Crystal  Space group  Theory  Remark  Result
rhombohedral RbNaTlBi  R3m  r2SCAN+rVV10  -  electron occupation of the 4p subshell per rubidium atom 6.0; occupied Rb 4p band centre relative to the VBM -12.11 eV; electron occupation of the 6s subshell per thallium atom 1.8; occupied Tl 6s band centre relative to the VBM -6.08 eV; electron occupation of the 6p subshell per thallium atom 1.7; electron occupation of the 6s subshell per bismuth atom 1.8
hexagonal La3Rh2CuIn3  P-62m  DFT-r2SCAN  metallic, and in good metals electrons carry most of the heat  K/G 2.94; longitudinal sound velocity 3.80 km s⁻¹; vt 1.84 km s⁻¹; mean sound speed 2.07 km s⁻¹; TD 216 K; minimum lattice thermal conductivity κ_min 0.51 W/(m·K)
monoclinic Pd8ZnSi2  C2/m  DFT-r2SCAN  -  imaginary part of the interband dielectric function at 0.5 eV 70; imaginary part of the interband dielectric function at 0.75 eV 46; imaginary part of the interband dielectric function at 1 eV 26; imaginary part of the interband dielectric function at 1.25 eV 20; imaginary part of the interband dielectric function at 1.5 eV 19; imaginary part of the interband dielectric function at 2 eV 16
cubic HfFeNi4  F-43m  DFT-r2SCAN  -  Drude plasma frequency 2.87 eV; rms Fermi velocity ⟨v_F²⟩^(1/2) 3.11 ×10⁵ m/s; interconnect figure of merit ρλ 22.5 ×10⁻¹⁶ Ω m²; current spin polarization 70 %
tetragonal Pb2HfO6  P42/mnm  DFT-r2SCAN  -  E_hull 38 meV/atom; cohesive energy 5.10 eV/atom; volumetric mass density 9.38 g/cm^3; ΔHf (incl. SOC) -1.813 eV/atom
Mg14MnCrO16  Pmmm  r2SCAN+U  -  electron effective mass along [100] 0.65 mₑ; electron effective mass me* along the b direction 0.95 mₑ; effective electron mass in the c direction 0.99 mₑ
tetragonal Fe4NiPt4  I4/mmm  DFT-r2SCAN  -  product of resistivity and electron mean free path along the least favourable axis 12.5 ×10⁻¹⁶ Ω m²; current spin polarization 79 %
rhombohedral AlTeS2  R-3m  DFT-r2SCAN  elastically unstable  volumetric mass density 4.21 g/cm^3